amorphous SiO₂ with 4.1 OH/nm², reaction O-SiH3* + H2O → O-SiH2(OH)* + H2 (co-reactant's ligand exchange; following O-H* + SiH3(NiPr2) → O-SiH3* + HNiPr2; the grafted Si is bonded to one O of the surface), 1.45 nm² cell; r²SCAN+rVV10 (remark: one patch of a glass that a learned potential made); r(Si-O), bond formed, in the product geometry 1.64 Å; r(H-O), bond formed, in the product geometry 0.98 Å